First-principles data

Crystal; Space group; Case; Theory; Remark; Result
Si3N4 on the polar faces of GaN; -; "N atom (bonded to 2 Si at 1.74 to 1.75 Å and 1 Ga at 1.92 Å; 3.0 Å from the defect's centre; 1.1 Å into the amorphous Si3N4 from the interface at the Ga face (0001) of GaN) at an N vacancy (charge 0; spin moment 1 μB; 1.4 Å into the GaN from the interface at the Ga face (0001) of GaN) in a stack"; PBEsol ΔSCF on HSE06 geometries; "atoms' shifts narrowly missed their lab check; one small model of the interface; the mean of any spin-split line"; ΔE_B(N 1s) relative to the same atom in the defect-free system -0.06 eV
[Fe(C2H2O2S)(H2O)4]⁺ in aqueous solution; -; "octahedral, sextet, ligand bound by 1 carboxyl O and 1 thiol S; ligand, in any protonation state: thioglycolate"; ωB97M-V/SMD//B3LYP-D4 with no outer waters; a ligand is largely a radical, so the oxidation state is only formal; "Fe–ligand Wiberg bond order (carboxyl O donor) 0.33; Wiberg bond order from Fe to the ligand's thiol S 0.86; smallest Wiberg bond order among the Fe–OH2 bonds 0.14; largest Fe–O(water) Wiberg bond index 0.19"
corundum (aluminium oxide); -; Na on the Al site, ground-state configuration in each charge state; hybrid DFT (HSE06); not checked against measurements; "relaxation volume at charge -2, Fermi level at the top of the valence band 9.9 Å^3; defect relaxation volume in charge state -2 at E_F = E_CBM -6.5 Å^3; gradient of formation energy against tensile biaxial strain, (001) plane, charge -2, p-type limit (E_F at VBM) -441 meV/%; formation energy change per unit tensile strain under [100] uniaxial stress, q = -2, E_F at the valence band maximum -154 meV/%"
OH⁻-mediated Si–O bond scission in the SiO2 model cluster Si(OH)2F-OSi(OH)3 in water; -; no further explicit waters, etchant at 1 mol/L, associative path; PBE0-D3(BJ)/SMD//B3LYP-D4; "this method missed its lab check; with so few waters the separated reactants lie too high, so the etchant seems too reactive"; "reactant-complex free energy at 25 °C, referenced to the free reactants -83.8 kJ mol⁻¹; G(TS1) − G(separated reactants) for Si–O bond formation with H transfer at 25 °C -47.0 kJ mol⁻¹; Gibbs energy of the addition intermediate at 25 °C measured from the isolated reactants -83.2 kJ mol⁻¹; Gibbs free energy of TS2 (Si–O bond cleavage) relative to the separated reactants at 25 °C -46.9 kJ mol⁻¹; Gibbs free energy of the product complex relative to the separated reactants at 25 °C -67.3 kJ mol⁻¹"
amorphous SiO2 with 4.1 OH per nm²; -; "band of the O-H stretch of hydrogen-bonded OH bonded to Si (the lower in wavenumber of 2 such; one mode per cell) at the reacting site before the step O-H* + O-SiH3* → (O)2SiH2* + H2 (earlier: SiH3(NiPr2) binds at O-H and loses NiPr2 as HNiPr2), 1.5 nm² cell"; DFT-PBEsol; "not checked against measurements; one small patch, and a learned potential made the glass; rough, from few k-points"; in-plane infrared intensity I_x + I_y per cell 2300 km/mol
aluminium nitride; P63mc; struck N lattice atom, wurtzite, PKA bonded to 4 Al, 192-atom supercell at 0 K, recoil direction [0.11 0.08 -0.19 -1], 10° from the direction to a bonded neighbor, impact parameter 0.3 Å with the Al atom 1.9 Å ahead; r2SCAN molecular dynamics; -; "maximum displacement of the primary knock-on atom after a recoil of 11.9 eV 0.98 Å; maximum displacement of the primary knock-on atom after a recoil of 14.3 eV 1.03 Å; maximum displacement of the primary knock-on atom after a recoil of 17.2 eV 1.07 Å; maximum displacement of the primary knock-on atom after a recoil of 20.6 eV 1.13 Å; maximum displacement of the primary knock-on atom after a recoil of 24.8 eV 1.18 Å; maximum displacement of the primary knock-on atom after a recoil of 29.7 eV 1.13 Å"
Ru(0001) surface with a 1/4 ML p(2×2) oxygen adlayer in hcp hollow sites; -; "Cl atom (bonded to Si; one of 2 alike) of intact adsorbed Si(nPr)Cl3, adsorbed at an areal density of 0.99/nm²"; r2SCAN on r2SCAN+rVV10 geometries; "at best metastable, as a reacted form is lower; the hole is probably overscreened in this small cell; a charge-transfer final state, so the main line may lie higher"; "Bader charge on Cl in the core-hole state, including the charge of the hole -0.08 e; ΔN_Bader of the adsorbate (core-hole state minus ground state, overestimates charge transfer) 0.53"
amorphous In-Ga mixed oxide with a molar In-to-Ga ratio of 3:1; -; In atom (bonded to 6 O at 2.06 to 2.25 Å), no defects, quench #1; HSE06 on r2SCAN geometries; "such values missed their lab check, which had only other elements; a learned potential made the glass; the sign means little, as η is near 1"; ¹¹⁵In nuclear quadrupole coupling constant (C_Q) 181 MHz
monoclinic hafnium dioxide; -; Lu on the Hf site, total spin moment of 1 μB in the 0 charge state and 0 μB in the -1 charge state; hybrid DFT (HSE06); the same atoms are lower as another defect; "configuration-coordinate difference ΔQ between the q = 0 and q = -1 equilibrium geometries 3.12 amu^½ Å; largest single-atom relaxation between charge states 0 and -1 0.16 Å"
N_O defect in amorphous Ga2O3; -; at an O site with original Ga–O bond lengths of 1.81, 1.89 and 1.90 Å; DD-PBE0; "a learned potential made the glass; not checked against measurements, and a related check on crystals missed; one site in one model"; "O vacancy filling energy relative to ½N2 (q = 0 empty, q = -1 filled, E_F at the CBM, negative if exothermic) -0.92 eV; O vacancy filling energy relative to ½N2 (q = +2 empty, q = -1 filled, E_F at the CBM, negative if exothermic) -5.06 eV"
underdense amorphous InGaZnO4 of density 5.53 g/cm³; -; "O atom (bonded to 2 Ga and 1 Zn; 2.89 Å from the defect) at interstitial H (charge -1; as H on metal; nearest metals Ga at 1.5 Å, Ga at 2.5 Å, Ga at 2.6 Å, Zn at 3.2 Å and Ga at 3.4 Å)"; DFT (r2SCAN); "such values missed their lab check; a learned potential made the glass; usually not the lowest form at this charge; includes a lasting rearrangement of the glass"; "¹⁷O NMR quadrupolar coupling parameter C_Q 6.18 MHz; EFG asymmetry parameter η 0.30"
bare Si(100) slab with p(2×2) dimer buckling; -; "surface Si atom (bonded to 3 Si, and to Si of the adsorbate; 0.3 Å below the adsorbate-free surface's top heavy atom) beside reacted SiH3(NMe2) (split into SiH3 (on Si) and C2H6N (on Si)), adsorbed at an areal density of 0.85/nm²"; r2SCAN on r2SCAN+rVV10 geometries; other products may be lower; "net Bader charge of the silicon atom in the ground state -0.08 e; Bader charge on Si in the core-hole state, including the charge of the hole -1.50 e"